Simulation summary

Cu4Al3 [Cmcm], slab: large
functional: DFT-r2SCAN
E_ads(Cl) from r2SCAN: -0.97 eV

Mg4SnTaN6 [C2], slab: large
functional: DFT-r2SCAN
E_ads(Cl) from r2SCAN: -1.43 eV

TiBeP(10-14) surface [P63/mmc], slab: large
functional: DFT-r2SCAN
E_ads(Cl) from r2SCAN: -2.20 eV
*OH adsorption energy ΔE from r2SCAN: -1.96 eV
r2SCAN adsorption energy of Cl relative to that of OH: -0.24 eV

ZrCuGe [Pnma], (210) surface
functional: DFT-r2SCAN
E_ads(Cl) from r2SCAN: -1.97 eV
*OH adsorption energy ΔE from r2SCAN: -1.48 eV
r2SCAN adsorption energy of Cl relative to that of OH: -0.49 eV

Hf2Ti(10-11) surface [P-6m2], slab: large
functional: DFT-r2SCAN
E_ads(Cl) from r2SCAN: -2.87 eV
*OH adsorption energy ΔE from r2SCAN: -2.60 eV
r2SCAN adsorption energy of Cl relative to that of OH: -0.28 eV

Ir10BeZn9(2 0 -3) surface [Cm], slab: large
functional: DFT-r2SCAN
E_ads(Cl) from r2SCAN: -1.91 eV

Ti2MoAl(0 0 1) surface [Pmma], slab: large
functional: DFT-r2SCAN
E_ads(Cl) from r2SCAN: -2.18 eV
*OH adsorption energy ΔE from r2SCAN: -1.88 eV
r2SCAN adsorption energy of Cl relative to that of OH: -0.29 eV

BiCuS [P1]
functional: DFT-r2SCAN
remark: −0.66 eV and −1.25 eV on other faces
E_ads(Cl) from r2SCAN: -0.64 eV